DFT results

compound	case	method	remark	result
Si(110):H (1 H per top Si) + 0.8 HF/nm²	recoil ejection of F from the surface, kick along the outward normal to the F atom, which has 1 F-Si bond to the surface and is outermost, 1.25 nm² cell at 0 K, one trajectory after a recoil of 7.243 eV	r2SCAN molecular dynamics	-	potential energy change at 6.53 fs 1.52 eV; potential energy change at 14.21 fs 3.19 eV; potential energy change at 23.13 fs 4.32 eV; potential energy change at 33.63 fs 5.07 eV; potential energy change at 45.63 fs 5.62 eV; potential energy change at 60.63 fs 5.95 eV
hydroxylated (1̄11) surface of monoclinic HfO₂, with 2.3 terminal and 2.3 bridging OH per nm², after 3.1 OH per nm² have been exchanged for Cl	one impact of a neutral 50 eV Ar atom, incident along the normal, aimed at a point 0.1 Å from the highest Hf atom, on a line that passes 1.87 Å from O at the top and 0.10 Å from Hf 1.0 Å below the top, slab at 0 K, depths below the host's highest atom, negative above it	r2SCAN molecular dynamics	the pseudopotentials make the closest collision's repulsion too high; the total energy wasn't well conserved; one trajectory, not a mean	potential energy change at 0.8 fs -0.02 eV; potential energy change at 5 fs 0.02 eV; potential energy change at 9.2 fs 0.28 eV; potential energy change at 13.4 fs 1.17 eV; potential energy change at 17.7 fs 4.91 eV; potential energy change at 23.6 fs 39.25 eV